First-principles data

We ran DFT-LDA on TiCuB (Cmcm) (-2.25% biaxial strain in the (001) plane, other dimensions held) and found that its density of states within about 0.2 eV of the Fermi energy is 0.346 states/eV per atom, its elastic strain energy is 16.94 meV per atom and its mean biaxial stress (tension positive) is -12.40 GPa.